Computed values

r2SCAN molecular dynamics gives the recoil ejection of SiF from the surface of Si(100)-(2×1) surface with all dimers doubly occupied by F (one per dimer atom) (surface-normal impulse toward the vacuum on all of SiF, linked to the slab by 3 Si–Si bonds, its Si located 1.51 Å below the uppermost atom, 1.18 nm² cell at 0 K) (remark: this method missed its lab check on differences between elements' cohesive energies; the threshold for a recoil of one of its atoms alone could be quite different) a critical recoil energy of 8.19 eV and a threshold recoil energy as a multiple of the removal energy without relaxation of 1.31.